DFT results

formula	space group	case	functional	remark	result	lab value
monoclinic silver(I) carbonate	-	-	PBEsol	-	formation energy -0.78 eV atom⁻¹	formation enthalpy = -506.14 kJ/mol, or -0.8743 eV/atom (298 K)
Ti5Te2Se2	C2/m	(110) surface, 13.4 Å film	PET-OMat-S (machine-learned potential)	-	surface formation energy 1.09 J/m2	-
NiRuSi2	P21, no. 4	neutral missing Ru atom, 32-atom cell, from the pure elements	PBE	doubtful: it includes the strain energy of another functional's geometry	E_form 1.98 eV	-
tetragonal lanthanum dicarbide	-	(001)-oriented surface, 13.1 Å film	r²SCAN	-	E_vac − EF 3.84 eV	-
zincblende indium(III) antimonide	F-43m, no. 216	(110)-oriented surface, 13.9 Å film	revTPSS	-	conduction band minimum below the vacuum level 3.93 eV	electron affinity = 4.59 eV (single crystal, (110) face, photoelectric threshold minus gap)
rutile magnesium fluoride	-	neutral missing Mg atom, under +1.5% of biaxial strain in the (001) plane, 24-atom cell, Mg-rich	PET-OMat-S+D3(BJ) (machine-learned potential)	-	E_form 12.87 eV	-
Sn4Ag2HfCa	P4/mmm, no. 123	neutral missing Ag atom (next to 4 Ca and 8 Sn), 32-atom cell, from the pure elements	LDA	doubtful: it includes the strain energy of another functional's geometry	E_form 0.31 eV	-
Bi3Sb3Se5S4	-	atomically thin sheet	LAK	doubtful: it includes the strain energy of another functional's geometry	alloy formation energy referenced to the corresponding BiSbS3 and BiSbSe3 sheets -1.329 meV per atom	-
GeI2 (germanium diiodide)	R-3m, no. 166	atomically thin sheet, 1 layer	rev-vdW-DF2	-	mean nearest-neighbour distance 3.018 Å; vertical height h between the lowest and highest atoms 3.539 Å; lattice parameter a 4.235 Å	-
PdTe2 (palladium ditelluride)	P-3m1, no. 164	-	WC	-	D(E) averaged from about 0.2 eV below to about 0.2 eV above EF 0.501 states/eV per atom	-
Mg2SnO4 (magnesium orthostannate)	Pbam, no. 55	(100)-oriented surface, 10.4 Å film	r²SCAN	-	conduction band minimum below the vacuum level 4.38 eV	-
Ga3Al2InN6	Cm, no. 8	-	MACE-MPA-0 (machine-learned potential)	-	compression modulus 163 GPa	-
C49 titanium disilicide	-	(001)-oriented surface, 7.1 Å film	revPBE	doubtful: it includes the strain energy of another functional's geometry	surface formation energy 1.47 J/m2	-
Al4GaSb5	Imm2, no. 44	(100)-oriented surface, 4.4 Å film	r²SCAN	-	conduction band minimum below the vacuum level 3.71 eV	-
zincblende gallium(III) arsenide	F-43m, no. 216	(110)-oriented surface, 18.3 Å film	HSE06@PBE	-	computed band gap 1.20 eV	bulk GaAs (F-43m): band gap = 1.42 eV (300 K)
ZnCdTe2	R3m, no. 160	neutral missing Te atom (next to 3 Cd and 1 Zn), 28-atom cell	HSE06@PBE	-	computed max. energy gap near EF 1.957 eV; computed HOMO-LUMO gap 1.957 eV	-